{"formula": "MgO₆Ta₂", "sg": "Pmn2₁", "xc": "r2SCAN shifted to the HSE06 gap", "optical absorption edge at 1 μm⁻¹ (direct transitions only) [eV]": 4.81, "theoretical offset of the absorption onset above the band gap [eV]": 0.14, "optical absorption edge at 10 μm⁻¹ (direct transitions only) [eV]": 5.08, "absorption coefficient at 589 nm from direct transitions [per μm]": 0.00, "maximum theoretical PV efficiency for a 0.5-micrometer-thick absorber (direct absorption only) [%]": 0.0}
{"formula": "C₁₈H₁₄Cl₂CoN₂", "sg": "P2/c", "xc": "r2SCAN+rVV10 shifted to the HSE06 gap", "optical absorption edge at 1 μm⁻¹ (direct transitions only) [eV]": 3.61, "theoretical offset of the absorption onset above the band gap [eV]": 0.03, "optical absorption edge at 10 μm⁻¹ (direct transitions only) [eV]": 3.63, "absorption coefficient at 589 nm from direct transitions [per μm]": 0.00, "maximum theoretical PV efficiency for a 0.5-micrometer-thick absorber (direct absorption only) [%]": 0.5}
{"formula": "Np(HF2)F4", "sg": "C2/m", "xc": "r2SCAN+rVV10 shifted to the HSE06 gap", "optical absorption edge at 1 μm⁻¹ (direct transitions only) [eV]": 4.34, "theoretical offset of the absorption onset above the band gap [eV]": 0.63, "optical absorption edge at 10 μm⁻¹ (direct transitions only) [eV]": 6.79, "absorption coefficient at 589 nm from direct transitions [per μm]": 0.00, "maximum theoretical PV efficiency for a 0.5-micrometer-thick absorber (direct absorption only) [%]": 0.0}
{"formula": "CrGaO₆W", "sg": "P4₂nm", "xc": "r2SCAN+U shifted to the HSE06 gap", "optical absorption edge at 1 μm⁻¹ (direct transitions only) [eV]": 3.25, "theoretical offset of the absorption onset above the band gap [eV]": 0.21, "optical absorption edge at 10 μm⁻¹ (direct transitions only) [eV]": 4.00, "absorption coefficient at 589 nm from direct transitions [per μm]": 0.00, "maximum theoretical PV efficiency for a 0.5-micrometer-thick absorber (direct absorption only) [%]": 2.8}
{"formula": "Br₅Na₂Tl₃", "sg": "C2/m", "xc": "r2SCAN+rVV10 shifted to the HSE06 gap", "optical absorption edge at 1 μm⁻¹ (direct transitions only) [eV]": 3.57, "theoretical offset of the absorption onset above the band gap [eV]": 0.40, "optical absorption edge at 10 μm⁻¹ (direct transitions only) [eV]": 3.84, "absorption coefficient at 589 nm from direct transitions [per μm]": 0.00, "maximum theoretical PV efficiency for a 0.5-micrometer-thick absorber (direct absorption only) [%]": 1.1}
{"formula": "CrO₄Sr₂", "sg": "P2₁/c", "xc": "r2SCAN+U shifted to the HSE06 gap", "optical absorption edge at 1 μm⁻¹ (direct transitions only) [eV]": 3.72, "theoretical offset of the absorption onset above the band gap [eV]": 0.10, "optical absorption edge at 10 μm⁻¹ (direct transitions only) [eV]": 3.88, "absorption coefficient at 589 nm from direct transitions [per μm]": 0.00, "maximum theoretical PV efficiency for a 0.5-micrometer-thick absorber (direct absorption only) [%]": 0.5}
{"formula": "F₆GeTe₂Zn₃", "sg": "C2", "xc": "r2SCAN shifted to the HSE06 gap", "optical absorption edge at 1 μm⁻¹ (direct transitions only) [eV]": 3.03, "theoretical offset of the absorption onset above the band gap [eV]": 0.04, "optical absorption edge at 10 μm⁻¹ (direct transitions only) [eV]": 3.82, "absorption coefficient at 589 nm from direct transitions [per μm]": 0.00, "maximum theoretical PV efficiency for a 0.5-micrometer-thick absorber (direct absorption only) [%]": 4.1}
{"formula": "F₅NaRu", "sg": "C2/c", "xc": "r2SCAN shifted to the HSE06 gap", "optical absorption edge at 1 μm⁻¹ (direct transitions only) [eV]": 3.52, "theoretical offset of the absorption onset above the band gap [eV]": 0.75, "optical absorption edge at 10 μm⁻¹ (direct transitions only) [eV]": 3.59, "absorption coefficient at 589 nm from direct transitions [per μm]": 0.00, "maximum theoretical PV efficiency for a 0.5-micrometer-thick absorber (direct absorption only) [%]": 1.9}
{"formula": "Cl₆K₃V", "sg": "P2₁/c", "xc": "r2SCAN+U+rVV10 shifted to the HSE06 gap", "optical absorption edge at 1 μm⁻¹ (direct transitions only) [eV]": 3.19, "theoretical offset of the absorption onset above the band gap [eV]": 0.10, "optical absorption edge at 10 μm⁻¹ (direct transitions only) [eV]": 4.42, "absorption coefficient at 589 nm from direct transitions [per μm]": 0.00, "maximum theoretical PV efficiency for a 0.5-micrometer-thick absorber (direct absorption only) [%]": 0.7}
{"formula": "PmBiO2Br2", "sg": "P4mm", "xc": "r2SCAN+rVV10 shifted to the HSE06 gap", "remark": "4f levels left out", "optical absorption edge at 1 μm⁻¹ (direct transitions only) [eV]": 3.69, "theoretical offset of the absorption onset above the band gap [eV]": 0.51, "optical absorption edge at 10 μm⁻¹ (direct transitions only) [eV]": 4.65, "absorption coefficient at 589 nm from direct transitions [per μm]": 0.00, "maximum theoretical PV efficiency for a 0.5-micrometer-thick absorber (direct absorption only) [%]": 0.6}
{"formula": "C22H34CoN2O20Zn", "sg": "P-1", "xc": "r2SCAN+U+rVV10 shifted to the HSE06 gap", "optical absorption edge at 1 μm⁻¹ (direct transitions only) [eV]": 4.48, "theoretical offset of the absorption onset above the band gap [eV]": 0.19, "optical absorption edge at 10 μm⁻¹ (direct transitions only) [eV]": 4.93, "absorption coefficient at 589 nm from direct transitions [per μm]": 0.00, "maximum theoretical PV efficiency for a 0.5-micrometer-thick absorber (direct absorption only) [%]": 0.0}
{"formula": "CdIn2F8", "sg": "C2/m", "xc": "r2SCAN shifted to the HSE06 gap", "optical absorption edge at 1 μm⁻¹ (direct transitions only) [eV]": 6.08, "theoretical offset of the absorption onset above the band gap [eV]": 0.49, "optical absorption edge at 10 μm⁻¹ (direct transitions only) [eV]": 7.00, "absorption coefficient at 589 nm from direct transitions [per μm]": 0.00, "maximum theoretical PV efficiency for a 0.5-micrometer-thick absorber (direct absorption only) [%]": 0.0}
{"formula": "AgB₂Cl₈Cs", "sg": "P3̄", "xc": "r2SCAN+rVV10 shifted to the HSE06 gap", "optical absorption edge at 1 μm⁻¹ (direct transitions only) [eV]": 5.99, "theoretical offset of the absorption onset above the band gap [eV]": 0.30, "optical absorption edge at 10 μm⁻¹ (direct transitions only) [eV]": 6.91, "absorption coefficient at 589 nm from direct transitions [per μm]": 0.00, "maximum theoretical PV efficiency for a 0.5-micrometer-thick absorber (direct absorption only) [%]": 0.0}
{"formula": "BaCa₂F₈", "sg": "C2/m", "xc": "r2SCAN shifted to the HSE06 gap", "optical absorption edge at 1 μm⁻¹ (direct transitions only) [eV]": 2.90, "theoretical offset of the absorption onset above the band gap [eV]": 0.07, "optical absorption edge at 10 μm⁻¹ (direct transitions only) [eV]": 2.94, "absorption coefficient at 589 nm from direct transitions [per μm]": 0.00, "maximum theoretical PV efficiency for a 0.5-micrometer-thick absorber (direct absorption only) [%]": 5.6}
{"formula": "HKS₃", "sg": "P2₁", "xc": "r2SCAN shifted to the HSE06 gap", "optical absorption edge at 1 μm⁻¹ (direct transitions only) [eV]": 2.98, "theoretical offset of the absorption onset above the band gap [eV]": 0.14, "optical absorption edge at 10 μm⁻¹ (direct transitions only) [eV]": 3.31, "absorption coefficient at 589 nm from direct transitions [per μm]": 0.00, "maximum theoretical PV efficiency for a 0.5-micrometer-thick absorber (direct absorption only) [%]": 4.4}
{"formula": "C₂₀H₁₇NO", "sg": "P1̄", "xc": "r2SCAN+rVV10 shifted to the HSE06 gap", "optical absorption edge at 1 μm⁻¹ (direct transitions only) [eV]": 4.09, "theoretical offset of the absorption onset above the band gap [eV]": 0.05, "optical absorption edge at 10 μm⁻¹ (direct transitions only) [eV]": 4.27, "absorption coefficient at 589 nm from direct transitions [per μm]": 0.00, "maximum theoretical PV efficiency for a 0.5-micrometer-thick absorber (direct absorption only) [%]": 0.0}
{"formula": "AlCd₂NaO₄", "sg": "I4̄2m", "xc": "r2SCAN shifted to the HSE06 gap", "optical absorption edge at 1 μm⁻¹ (direct transitions only) [eV]": 3.15, "theoretical offset of the absorption onset above the band gap [eV]": 0.35, "optical absorption edge at 10 μm⁻¹ (direct transitions only) [eV]": 3.72, "absorption coefficient at 589 nm from direct transitions [per μm]": 0.00, "maximum theoretical PV efficiency for a 0.5-micrometer-thick absorber (direct absorption only) [%]": 2.7}
{"formula": "FrSc(CO3)2", "sg": "C2/c", "xc": "r2SCAN shifted to the HSE06 gap", "optical absorption edge at 1 μm⁻¹ (direct transitions only) [eV]": 5.93, "theoretical offset of the absorption onset above the band gap [eV]": 0.56, "optical absorption edge at 10 μm⁻¹ (direct transitions only) [eV]": 6.57, "absorption coefficient at 589 nm from direct transitions [per μm]": 0.00, "maximum theoretical PV efficiency for a 0.5-micrometer-thick absorber (direct absorption only) [%]": 0.0}
{"formula": "Cd₂Cl₇CsK₂", "sg": "I4/mmm", "xc": "r2SCAN+rVV10 shifted to the HSE06 gap", "optical absorption edge at 1 μm⁻¹ (direct transitions only) [eV]": 4.43, "theoretical offset of the absorption onset above the band gap [eV]": 0.50, "optical absorption edge at 10 μm⁻¹ (direct transitions only) [eV]": 5.98, "absorption coefficient at 589 nm from direct transitions [per μm]": 0.00, "maximum theoretical PV efficiency for a 0.5-micrometer-thick absorber (direct absorption only) [%]": 0.0}
{"formula": "C₁₆H₁₄S₄", "sg": "P2₁/c", "xc": "r2SCAN+rVV10 shifted to the HSE06 gap", "optical absorption edge at 1 μm⁻¹ (direct transitions only) [eV]": 3.00, "theoretical offset of the absorption onset above the band gap [eV]": 0.14, "optical absorption edge at 10 μm⁻¹ (direct transitions only) [eV]": 3.53, "absorption coefficient at 589 nm from direct transitions [per μm]": 0.00, "maximum theoretical PV efficiency for a 0.5-micrometer-thick absorber (direct absorption only) [%]": 4.4}
{"formula": "O₂Ti", "sg": "P3₁21", "xc": "r2SCAN shifted to the HSE06 gap", "optical absorption edge at 1 μm⁻¹ (direct transitions only) [eV]": 5.25, "theoretical offset of the absorption onset above the band gap [eV]": 0.01, "optical absorption edge at 10 μm⁻¹ (direct transitions only) [eV]": 5.45, "absorption coefficient at 589 nm from direct transitions [per μm]": 0.00, "maximum theoretical PV efficiency for a 0.5-micrometer-thick absorber (direct absorption only) [%]": 0.0}
{"formula": "RbSn2(PO4)3", "sg": "R-3", "xc": "r2SCAN shifted to the HSE06 gap", "optical absorption edge at 1 μm⁻¹ (direct transitions only) [eV]": 6.43, "theoretical offset of the absorption onset above the band gap [eV]": 0.72, "optical absorption edge at 10 μm⁻¹ (direct transitions only) [eV]": 6.92, "absorption coefficient at 589 nm from direct transitions [per μm]": 0.00, "maximum theoretical PV efficiency for a 0.5-micrometer-thick absorber (direct absorption only) [%]": 0.0}
{"formula": "F₁₉O₅V₆", "sg": "P1", "xc": "r2SCAN+U+rVV10 shifted to the HSE06 gap", "optical absorption edge at 1 μm⁻¹ (direct transitions only) [eV]": 3.59, "theoretical offset of the absorption onset above the band gap [eV]": 0.08, "optical absorption edge at 10 μm⁻¹ (direct transitions only) [eV]": 5.25, "absorption coefficient at 589 nm from direct transitions [per μm]": 0.00, "maximum theoretical PV efficiency for a 0.5-micrometer-thick absorber (direct absorption only) [%]": 0.8}
{"formula": "K4HfO4", "sg": "P-1", "xc": "r2SCAN shifted to the HSE06 gap", "optical absorption edge at 1 μm⁻¹ (direct transitions only) [eV]": 4.95, "theoretical offset of the absorption onset above the band gap [eV]": 0.59, "optical absorption edge at 10 μm⁻¹ (direct transitions only) [eV]": 5.91, "absorption coefficient at 589 nm from direct transitions [per μm]": 0.00, "maximum theoretical PV efficiency for a 0.5-micrometer-thick absorber (direct absorption only) [%]": 0.0}